Relaxed structures from a DFT study of interstitial Cu at the Sb core of the 30° Shockley partial in GaSb (F-43m)

They can include metastable forms and reference structures, such as a clean host or a free molecule. Learned potentials proposed many of the starting structures, and made any amorphous part.

The defect in the dipole's cell (CuGa288Sb288, charge -1), relaxed in r2SCAN:
577
Lattice="23.1983 -21.2788 1.0439 21.9976 21.2788 -0.9209 0 0 17.3492" pbc="T T T"
Sb 13.52 10.18 -0.39
Ga 16.045 11.055 -0.25
Ga 31.082 11.09 -0.314
Sb 18.604 6.635 -0.201
Sb 26.134 6.63 -0.165
Ga 21.114 7.512 -0.164
Ga 28.628 7.516 -0.223
Sb 21.09 10.169 -0.177
Sb 28.599 10.169 -0.227
Ga 23.598 11.053 -0.17
Sb 16.071 13.719 -0.219
Ga 26.107 14.602 -0.163
Ga 18.663 3.979 -0.13
Ga 26.202 3.976 -0.108
Sb 23.605 13.71 -0.132
Ga 18.595 14.596 -0.143
Sb 18.658 17.253 -0.053
Sb 26.15 17.259 -0.079
Ga 16.349 0.438 0.034
Ga 23.83 0.434 0.049
Ga 21.181 18.152 -0.022
Sb 13.879 -0.469 0.122
Ga 14.009 -3.12 0.289
Ga 29.065 -3.096 0.262
Sb 31.694 -7.506 0.432
Sb 34.227 -3.878 0.432
Ga 11.583 -6.698 0.473
Ga 34.211 -6.564 0.533
Sb 11.555 -4.062 0.5
Sb 9.082 -7.555 0.642
Ga 6.651 -3.115 0.785
Ga 36.773 -3.037 0.929
Sb 6.774 -0.442 0.952
Ga 4.302 0.455 1.022
Sb 44.577 -0.46 1.194
Ga 42.108 0.447 1.254
Sb 4.579 3.109 1.305
Sb 36.931 -0.391 1.407
Ga 7.136 3.97 1.381
Sb 7.189 6.638 1.48
Ga 37.317 4.056 1.623
Sb 37.357 6.694 1.658
Ga 9.725 7.492 1.685
Sb 12.344 3.031 1.837
Sb 34.831 3.223 1.824
Ga 32.363 7.575 1.797
Sb 32.342 10.214 1.825
Ga 12.258 11.096 1.751
Ga 14.849 3.965 1.946
Sb 14.808 6.629 1.861
Sb 29.889 6.642 1.935
Sb 17.312 10.175 1.932
Ga 29.948 3.985 2.003
Sb 22.374 6.624 2.013
Ga 17.326 7.514 1.953
Ga 24.875 7.506 2.005
Sb 24.844 10.159 1.995
Ga 27.342 11.041 1.953
Ga 19.828 11.054 1.989
Sb 19.845 13.713 2.028
Sb 27.333 13.69 1.99
Ga 22.357 14.6 2.047
Sb 32.519 -0.436 2.128
Sb 19.937 3.09 2.061
Sb 27.464 3.091 2.063
Ga 22.439 3.97 2.074
Sb 22.412 17.257 2.137
Ga 24.922 18.158 2.114
Sb 25.133 -0.454 2.207
Ga 20.067 0.439 2.222
Ga 27.623 0.437 2.165
Sb 10.273 -0.677 2.273
Sb 17.573 -0.447 2.251
Ga 12.639 0.413 2.297
Sb 20.262 -18.167 2.383
Ga 22.767 -17.268 2.351
Sb 22.836 -14.612 2.43
Ga 25.347 -13.725 2.444
Ga 22.832 -6.64 2.437
Sb 22.771 -3.986 2.365
Ga 17.737 -3.097 2.384
Ga 25.273 -3.106 2.371
Ga 17.851 -13.706 2.493
Sb 17.855 -11.056 2.517
Sb 25.371 -11.067 2.472
Ga 20.354 -10.175 2.471
Ga 27.888 -10.19 2.52
Sb 20.331 -7.522 2.451
Sb 27.88 -7.53 2.491
Ga 15.306 -6.647 2.526
Sb 15.254 -3.995 2.466
Sb 30.353 -3.98 2.474
Ga 32.862 -3.053 2.527
Ga 12.842 -10.183 2.642
Ga 30.395 -6.641 2.573
Sb 32.945 -11.104 2.683
Sb 12.815 -7.534 2.657
Sb 35.477 -7.502 2.738
Ga 10.334 -3.238 2.736
Ga 34.806 0.709 2.658
Ga 7.826 -6.709 2.839
Sb 7.842 -4.074 2.916
Ga 38.01 -6.654 2.982
Sb 38.064 -3.992 3.071
Ga 40.613 -3.128 3.169
Sb 3.081 -0.451 3.201
Ga 8.078 0.454 3.157
Ga 0.599 0.452 3.276
Sb 40.88 -0.473 3.405
Ga 38.416 0.392 3.506
Sb 8.414 3.08 3.566
Sb 38.539 3.083 3.732
Ga 36.11 7.575 3.837
Ga 10.988 3.881 3.927
Sb 10.993 6.573 3.895
Sb 13.518 10.179 3.949
Ga 33.626 4.177 3.984
Sb 33.59 6.785 3.978
Ga 13.513 7.498 4.002
Ga 31.095 11.057 4.025
Sb 18.598 6.628 4.138
Ga 28.635 7.52 4.111
Sb 28.6 10.169 4.111
Ga 16.04 11.06 4.089
Sb 16.062 13.728 4.122
Sb 16.148 3.081 4.155
Sb 31.21 3.095 4.154
Ga 18.659 3.971 4.21
Ga 26.203 3.97 4.226
Sb 26.142 6.625 4.169
Ga 21.109 7.508 4.174
Sb 21.087 10.165 4.159
Ga 23.595 11.05 4.167
Sb 23.604 13.707 4.206
Ga 18.587 14.598 4.2
Ga 26.107 14.595 4.177
Ga 31.278 0.413 4.306
Sb 23.712 3.087 4.251
Sb 18.642 17.256 4.297
Sb 26.15 17.253 4.261
Ga 21.164 18.154 4.32
Sb 28.81 -0.455 4.386
Sb 21.38 -0.449 4.378
Ga 16.303 0.433 4.423
Ga 23.868 0.435 4.362
Sb 24.004 -18.162 4.511
Ga 26.53 -17.268 4.524
Sb 19.013 -3.988 4.548
Ga 21.504 -3.101 4.52
Sb 13.811 -0.475 4.538
Ga 19.022 -17.272 4.57
Sb 19.086 -14.615 4.641
Sb 26.601 -14.609 4.613
Ga 21.586 -13.725 4.607
Sb 21.603 -11.068 4.635
Ga 24.109 -10.184 4.636
Sb 24.092 -7.528 4.614
Ga 26.602 -6.652 4.644
Ga 19.073 -6.641 4.617
Sb 26.546 -3.997 4.562
Ga 14.008 -3.125 4.649
Ga 29.051 -3.1 4.605
Ga 29.127 -13.732 4.681
Sb 29.159 -11.066 4.703
Ga 16.604 -10.176 4.694
Sb 16.579 -7.528 4.677
Sb 14.113 -11.068 4.779
Ga 31.685 -10.183 4.824
Sb 31.698 -7.505 4.767
Sb 34.244 -3.88 4.766
Ga 11.567 -6.684 4.865
Ga 34.218 -6.566 4.867
Sb 11.545 -4.036 4.918
Sb 9.079 -7.578 4.986
Ga 6.659 -3.143 5.125
Ga 36.813 -3.08 5.244
Ga 34.892 0.704 5.17
Sb 6.835 -0.475 5.299
Ga 4.362 0.456 5.373
Sb 44.518 -0.456 5.547
Ga 42.038 0.447 5.63
Sb 4.586 3.114 5.644
Sb 37.171 -0.462 5.689
Ga 7.131 3.991 5.719
Sb 7.187 6.652 5.818
Ga 37.343 4.062 5.911
Sb 37.365 6.698 5.979
Ga 9.723 7.498 6.025
Sb 34.873 3.201 6.072
Ga 12.256 11.098 6.089
Sb 12.315 3.016 6.186
Sb 14.797 6.613 6.202
Ga 32.355 7.577 6.184
Sb 32.343 10.211 6.189
Ga 14.841 3.943 6.287
Ga 29.939 3.986 6.302
Sb 22.379 6.626 6.347
Sb 29.882 6.64 6.275
Ga 17.318 7.503 6.291
Ga 24.879 7.505 6.337
Sb 17.308 10.166 6.267
Sb 24.844 10.157 6.331
Ga 19.825 11.045 6.325
Ga 27.343 11.036 6.293
Sb 27.33 13.685 6.334
Sb 32.743 -0.377 6.41
Sb 19.95 3.091 6.395
Sb 27.457 3.089 6.402
Ga 22.448 3.972 6.41
Sb 19.844 13.703 6.362
Ga 22.354 14.594 6.383
Ga 24.913 18.155 6.448
Ga 20.131 0.441 6.532
Ga 27.576 0.435 6.542
Sb 22.406 17.251 6.468
Sb 17.657 -0.458 6.551
Sb 25.101 -0.458 6.562
Sb 20.248 -18.165 6.725
Ga 22.759 -17.267 6.692
Sb 22.769 -3.99 6.702
Ga 17.764 -3.111 6.716
Ga 25.269 -3.109 6.708
Ga 12.561 0.403 6.747
Sb 22.83 -14.61 6.769
Ga 17.857 -13.705 6.822
Ga 25.343 -13.72 6.781
Sb 25.372 -11.062 6.809
Ga 20.355 -10.176 6.807
Sb 20.33 -7.524 6.788
Sb 27.889 -7.52 6.828
Ga 22.83 -6.643 6.775
Sb 15.286 -4.016 6.797
Sb 30.376 -3.958 6.805
Ga 32.89 -3.013 6.849
Sb 17.858 -11.057 6.852
Ga 27.89 -10.182 6.86
Ga 15.328 -6.667 6.857
Ga 30.407 -6.624 6.906
Sb 32.944 -11.1 7.022
Ga 12.859 -10.239 6.968
Sb 12.855 -7.607 6.969
Sb 35.472 -7.5 7.08
Ga 7.825 -6.723 7.178
Ga 10.313 -3.264 7.162
Ga 38.002 -6.649 7.332
Sb 7.82 -4.085 7.276
Sb 38.043 -3.985 7.437
Ga 40.586 -3.114 7.517
Sb 3.067 -0.453 7.506
Ga 7.936 0.467 7.542
Ga 0.602 0.457 7.579
Sb 10.294 -0.675 7.782
Sb 40.757 -0.449 7.789
Ga 38.273 0.487 7.937
Sb 8.391 3.084 7.904
Sb 38.507 3.147 8.082
Sb 10.985 6.575 8.235
Ga 36.118 7.546 8.177
Ga 10.979 3.886 8.276
Ga 33.64 4.008 8.296
Sb 33.627 6.663 8.304
Ga 13.509 7.497 8.341
Sb 13.516 10.177 8.285
Sb 28.597 10.158 8.45
Ga 16.041 11.052 8.424
Ga 31.08 11.071 8.366
Sb 16.172 3.083 8.489
Sb 31.174 3.12 8.482
Ga 18.674 3.981 8.543
Sb 18.607 6.636 8.474
Sb 26.134 6.626 8.509
Ga 21.117 7.512 8.51
Ga 28.628 7.507 8.452
Sb 21.088 10.167 8.498
Ga 23.595 11.048 8.505
Sb 16.068 13.716 8.455
Sb 23.596 13.704 8.545
Ga 18.59 14.594 8.531
Ga 26.097 14.591 8.517
Ga 31.4 0.477 8.553
Sb 23.714 3.086 8.591
Ga 26.205 3.974 8.565
Sb 26.123 17.246 8.601
Sb 18.65 17.252 8.62
Sb 21.371 -0.452 8.727
Sb 28.908 -0.447 8.685
Ga 16.459 0.443 8.717
Ga 23.85 0.433 8.715
Ga 21.17 18.152 8.651
Sb 24.005 -18.16 8.846
Sb 14.014 -0.489 8.808
Ga 19.016 -17.266 8.914
Ga 26.528 -17.262 8.861
Sb 26.599 -14.605 8.948
Ga 21.582 -13.722 8.946
Sb 19.019 -3.996 8.89
Sb 26.554 -3.987 8.898
Ga 21.508 -3.104 8.86
Ga 29.064 -3.096 8.936
Sb 19.079 -14.608 8.982
Ga 29.127 -13.735 9.025
Sb 21.603 -11.065 8.974
Sb 29.158 -11.067 9.044
Ga 16.602 -10.192 9.033
Ga 24.11 -10.18 8.974
Sb 16.582 -7.542 9.02
Sb 24.097 -7.523 8.951
Ga 19.074 -6.648 8.958
Ga 26.608 -6.644 8.98
Ga 14.041 -3.152 8.973
Sb 14.112 -11.092 9.126
Sb 31.692 -7.502 9.107
Sb 34.226 -3.875 9.106
Ga 31.682 -10.181 9.162
Ga 11.616 -6.828 9.173
Ga 34.21 -6.562 9.208
Sb 11.63 -4.217 9.203
Sb 9.083 -7.577 9.324
Ga 6.615 -3.129 9.466
Ga 36.773 -3.034 9.603
Sb 6.643 -0.454 9.643
Ga 4.206 0.479 9.73
Sb 44.556 -0.458 9.857
Ga 42.092 0.45 9.921
Sb 4.566 3.12 9.989
Sb 36.933 -0.389 10.08
Ga 7.13 3.973 10.076
Sb 7.182 6.64 10.164
Ga 37.317 4.055 10.299
Sb 37.357 6.692 10.337
Ga 9.719 7.495 10.368
Ga 12.256 11.097 10.425
Sb 12.365 3.036 10.505
Sb 34.831 3.222 10.5
Sb 14.814 6.631 10.534
Ga 32.363 7.565 10.473
Sb 32.347 10.202 10.502
Ga 14.871 3.969 10.619
Sb 29.889 6.636 10.612
Ga 17.331 7.516 10.628
Sb 17.312 10.176 10.607
Ga 27.347 11.044 10.627
Sb 10.362 -0.681 10.739
Sb 19.952 3.093 10.734
Sb 27.463 3.089 10.739
Ga 22.45 3.975 10.746
Ga 29.947 3.981 10.679
Sb 22.38 6.629 10.687
Ga 24.88 7.509 10.679
Sb 24.848 10.162 10.669
Ga 19.828 11.053 10.664
Sb 19.839 13.711 10.703
Sb 27.34 13.694 10.665
Ga 22.35 14.597 10.723
Sb 32.517 -0.435 10.804
Ga 27.622 0.435 10.842
Sb 22.394 17.253 10.812
Ga 24.898 18.154 10.791
Sb 17.67 -0.456 10.912
Sb 25.132 -0.453 10.885
Ga 12.749 0.425 10.933
Ga 20.138 0.444 10.89
Ga 22.76 -17.263 11.027
Sb 22.774 -3.986 11.042
Ga 25.275 -3.106 11.047
Sb 20.255 -18.165 11.058
Sb 22.83 -14.608 11.105
Ga 25.342 -13.722 11.119
Sb 25.368 -11.064 11.148
Ga 20.354 -10.176 11.147
Sb 20.333 -7.524 11.129
Ga 22.833 -6.641 11.113
Sb 15.293 -4.019 11.14
Sb 30.352 -3.979 11.15
Ga 17.77 -3.11 11.055
Ga 17.851 -13.708 11.169
Sb 17.856 -11.059 11.195
Ga 27.885 -10.187 11.199
Sb 27.877 -7.527 11.168
Ga 15.331 -6.67 11.197
Ga 30.393 -6.639 11.249
Ga 32.861 -3.052 11.202
Ga 12.865 -10.249 11.321
Sb 12.863 -7.619 11.337
Ga 10.362 -3.278 11.33
Ga 34.807 0.708 11.334
Sb 32.942 -11.101 11.359
Sb 35.476 -7.501 11.412
Ga 7.834 -6.697 11.513
Sb 7.848 -4.055 11.587
Ga 38.009 -6.654 11.656
Sb 38.062 -3.992 11.746
Ga 8.072 0.422 11.738
Ga 40.611 -3.127 11.845
Sb 3 -0.455 11.882
Ga 0.539 0.458 11.951
Sb 40.878 -0.473 12.081
Ga 38.415 0.392 12.183
Sb 8.444 3.048 12.228
Sb 38.537 3.083 12.411
Ga 36.114 7.566 12.525
Ga 11.015 3.875 12.608
Sb 10.998 6.568 12.565
Sb 13.518 10.18 12.622
Ga 33.626 4.175 12.661
Sb 33.592 6.782 12.656
Ga 13.516 7.501 12.675
Ga 31.097 11.062 12.696
Sb 16.17 3.092 12.828
Sb 31.209 3.094 12.831
Sb 18.608 6.637 12.812
Sb 26.143 6.627 12.845
Ga 21.117 7.514 12.847
Ga 28.636 7.521 12.786
Sb 21.092 10.17 12.834
Sb 28.602 10.171 12.785
Ga 16.041 11.062 12.763
Ga 23.598 11.053 12.841
Sb 16.06 13.729 12.797
Ga 26.107 14.599 12.848
Sb 23.714 3.089 12.928
Ga 18.674 3.982 12.881
Ga 26.204 3.972 12.902
Sb 23.604 13.709 12.879
Ga 18.585 14.598 12.877
Sb 26.148 17.255 12.926
Ga 16.399 0.446 13.045
Ga 23.875 0.437 13.047
Ga 31.276 0.412 12.984
Sb 18.639 17.256 12.974
Ga 21.159 18.154 12.999
Sb 13.941 -0.466 13.142
Sb 28.807 -0.454 13.065
Sb 21.389 -0.447 13.072
Sb 23.992 -18.16 13.188
Ga 19.019 -17.271 13.248
Ga 26.518 -17.259 13.207
Sb 19.021 -3.989 13.233
Sb 26.544 -3.994 13.24
Ga 21.51 -3.1 13.2
Sb 19.084 -14.614 13.32
Sb 26.594 -14.603 13.29
Ga 21.584 -13.724 13.285
Sb 21.601 -11.066 13.314
Ga 24.107 -10.183 13.314
Sb 24.09 -7.527 13.293
Ga 19.077 -6.641 13.298
Ga 26.6 -6.65 13.321
Ga 14.029 -3.124 13.294
Ga 29.05 -3.099 13.282
Ga 29.124 -13.734 13.365
Sb 29.158 -11.067 13.381
Ga 16.607 -10.178 13.374
Sb 16.585 -7.53 13.364
Sb 31.698 -7.504 13.443
Sb 34.244 -3.88 13.441
Sb 14.12 -11.08 13.477
Ga 31.684 -10.183 13.501
Ga 11.593 -6.716 13.491
Ga 34.218 -6.567 13.542
Sb 11.577 -4.077 13.525
Sb 9.091 -7.572 13.654
Ga 6.648 -3.118 13.792
Ga 34.894 0.702 13.847
Ga 36.813 -3.081 13.92
Sb 6.776 -0.446 13.927
Ga 4.309 0.462 14.017
Sb 44.503 -0.456 14.237
Ga 42.027 0.447 14.313
Sb 4.582 3.112 14.314
Sb 37.174 -0.462 14.367
Ga 7.146 3.954 14.39
Sb 7.194 6.627 14.487
Ga 37.343 4.061 14.594
Sb 10.238 -0.614 14.712
Sb 34.873 3.201 14.749
Sb 37.365 6.698 14.668
Ga 9.727 7.489 14.698
Sb 12.359 3.022 14.848
Ga 12.256 11.096 14.763
Sb 14.811 6.63 14.871
Ga 32.356 7.584 14.858
Sb 17.314 10.175 14.941
Sb 32.343 10.22 14.863
Ga 14.858 3.967 14.958
Ga 29.939 3.989 14.978
Sb 22.38 6.629 15.023
Sb 29.883 6.644 14.951
Ga 17.328 7.515 14.963
Ga 24.881 7.51 15.012
Sb 24.849 10.164 15.005
Ga 27.347 11.048 14.965
Ga 19.831 11.051 15
Sb 19.848 13.708 15.037
Sb 27.341 13.7 15.001
Sb 32.745 -0.377 15.085
Sb 19.948 3.094 15.073
Sb 27.457 3.091 15.079
Ga 22.447 3.974 15.086
Ga 22.359 14.598 15.057
Sb 22.415 17.253 15.142
Ga 24.923 18.157 15.12
Sb 25.097 -0.456 15.249
Sb 17.633 -0.448 15.242
Ga 20.114 0.444 15.221
Ga 27.574 0.437 15.223
Ga 12.604 0.385 15.275
Sb 20.245 -18.166 15.402
Ga 22.754 -17.266 15.371
Sb 22.829 -14.609 15.446
Sb 22.767 -3.987 15.385
Ga 17.754 -3.101 15.39
Ga 25.267 -3.107 15.388
Ga 17.857 -13.702 15.502
Ga 25.341 -13.719 15.46
Sb 17.856 -11.054 15.535
Sb 25.372 -11.061 15.486
Ga 20.354 -10.173 15.488
Ga 27.89 -10.181 15.536
Sb 20.328 -7.521 15.472
Sb 27.889 -7.519 15.504
Ga 15.32 -6.651 15.532
Ga 22.828 -6.641 15.454
Sb 15.273 -3.999 15.471
Sb 30.376 -3.958 15.481
Ga 32.89 -3.014 15.525
Ga 30.407 -6.624 15.582
Sb 32.944 -11.106 15.694
Ga 12.854 -10.211 15.651
Sb 12.84 -7.572 15.651
Ga 10.315 -3.121 15.698
Sb 35.472 -7.502 15.754
Ga 7.836 -6.692 15.843
Sb 7.848 -4.049 15.925
Ga 38.002 -6.65 16.008
Sb 38.043 -3.986 16.114
Ga 8.098 0.442 16.13
Ga 40.587 -3.116 16.196
Sb 3.077 -0.453 16.181
Ga 0.612 0.455 16.26
Sb 40.76 -0.452 16.475
Ga 38.276 0.483 16.618
Sb 8.425 3.066 16.573
Sb 38.509 3.142 16.76
Ga 10.998 3.878 16.935
Sb 10.997 6.57 16.904
Ga 36.112 7.566 16.858
Ga 33.64 4.013 16.971
Sb 33.626 6.67 16.979
Ga 13.515 7.501 17.012
Cu 9.925 -0.882 17.174
Ga 31.403 0.479 17.227
Sb 16.158 3.088 17.165
Sb 31.175 3.123 17.157
Sb 23.71 3.087 17.268
Sb 21.343 -0.449 17.419
Sb 28.912 -0.446 17.361
Sb 24.01 -18.162 17.518
Ga 26.534 -17.264 17.535
Ga 21.494 -3.101 17.539
Ga 19.017 -17.267 17.592
Sb 26.603 -14.607 17.622
Ga 21.583 -13.723 17.624
Sb 24.098 -7.524 17.627
Ga 19.062 -6.639 17.637
Sb 19.001 -3.985 17.572
Sb 26.555 -3.986 17.574
Sb 19.08 -14.61 17.659
Ga 29.133 -13.742 17.691
Sb 21.605 -11.065 17.65
Sb 29.161 -11.073 17.713
Ga 16.595 -10.178 17.711
Ga 24.111 -10.18 17.651
Sb 16.567 -7.526 17.701
Ga 26.609 -6.644 17.655
Sb 14.1 -11.066 17.811
Ga 31.684 -10.185 17.835
